the Cr2B3 (170) surface in Cmcm was studied in r2SCAN, where its WF equals 4.91 eV. Cu15VLa16Sb32 in I-42m was studied in r²SCAN+rVV10, where its elastic shear modulus equals 36 GPa and its Young's modulus equals 92 GPa.